First-principles data

Bi1 C2 Hf4 Se1 (No. 187) by r²SCAN => imaginary dielectric function ε2 (interband only) at 0.5 eV 39, imaginary dielectric function ε2 (interband only) at 0.75 eV 36, imaginary dielectric function ε2 (interband only) at 1 eV 27, imaginary dielectric function ε2 (interband only) at 1.25 eV 25, imaginary dielectric function ε2 (interband only) at 1.5 eV 23, imaginary dielectric function ε2 (interband only) at 2 eV 16
MnMoS₄ (manganese tetrathiomolybdate) (No. 35) by r2SCAN+rVV10 => hole eff. mass (b direction) 0.92 m0, hole mass parallel to the c-axis 1.4 m0, hole mass along the a-axis 1.5 m0